Computed values

1. Ag7Ni3 (space group C2/m, No. 12): r2SCAN first-shell ⟨d⟩ at the Ni site 2.655 Å
2. Y2Ni2CGe2 (space group C2/m, No. 12): r2SCAN first-shell ⟨d⟩ at the Ni site 1.801 Å